DFT results

r2SCAN (VASP, free layers: 2, k points: 12, layers: 4) predicts that oxygen on Sc(0001) has an O adsorption energy at 1/4 ML coverage of -6.77 eV, a differential O adsorption energy from 1/4 to 1/2 ML of -6.71 eV, a differential O chemisorption energy (1/2 → 1 ML) of -6.64 eV, a work function change at 1/4 ML of -0.03 eV and a ν(O–surface) at 1/4 ML coverage of 277 cm^-1.